DFT results

1. TiO₂(110) [P4₂/mnm] deposited on Ba₂ZnSb₂(110): r²SCAN+rVV10 with HSE06 band edges band offset VBM(TiO₂) − VBM(Ba₂ZnSb₂) -3.08 eV, band offset CBM(TiO₂) − CBM(Ba₂ZnSb₂) -0.32 eV
2. CaIr₂P₂(0001) deposited on BP(111)B: r²SCAN+rVV10 with HSE06 band edges band offset VBM(CaIr₂P₂) − VBM(BP) 0.68 eV, band offset CBM(CaIr₂P₂) − CBM(BP) -0.60 eV